DFT results

At the LAK on r²SCAN geometries level, an H atom (neighbours In at 1.83 Å (which has 4 O), In at 2.13 Å (4 O); nearest O at 2.55 and 2.58 Å) at an O vacancy holding two H (charge +2; as one H on metal and a hydroxyl; the missing O was bonded to 2 In and 2 Zn; nearest metals In at 1.9 Å, In at 2.1 Å, Zn at 2.4 Å, Zn at 3.1 Å and Ga at 3.6 Å) in amorphous InGaZnO4 with a low mass density of 5.53 g cm⁻³ (remark: such values missed their lab check, which had only other elements; a learned potential made the glass) shows a ²H QCC (C_Q) of 0.054 MHz and a quadrupole asymmetry parameter η of 0.05.